DFT results

* ordered Cs2PbCl2I0.5Br1.5 in Amm2: hybrid DFT (HSE06) energy of mixing from Cs2PbCl2Br2 and Cs2PbCl2I2 in the I4/mmm structure 1.638 meV/atom
* PbCs2Cl2IBr in Fmm2: PET-MAD-S 1.6 (machine-learned potential) energy of mixing from Cs2PbCl2Br2 and Cs2PbCl2I2 in the I4/mmm structure 1.714 meV/atom